Simulation summary

double perovskite NaMgLaWO6 [C2/m], Li_Na defect, 1 in every 4 substituted by r2SCAN meta-GGA -> a 7.765 Å, unit-cell edge length b 7.836 Å, c-axis lattice parameter 7.876 Å, average bond length at the dopant site (4 nearest neighbors) 2.348 Å, relative change in mean atomic volume -0.280 %
cubic Sr6TiO8 [Fm-3m], Ba_Sr defect, 1 in every 12 substituted by DFT (PBEsol) -> a 10.01 Å, average bond length at the dopant site (6 nearest neighbors) 2.594 Å, relative change in mean atomic volume 1.684 %